Simulation summary

PET-MAD, on structures that it relaxed and DFT didn't gives monoclinic Mo₆Fe₃NiN₂(100) surface (P2₁) (remark: on (100), N next to Fe and Mo, H to Fe, Mo and Ni) a dissociative adsorption energy of NH₃ with fragments on neighboring sites, relaxed and evaluated with a machine-learned potential of -2.54 eV.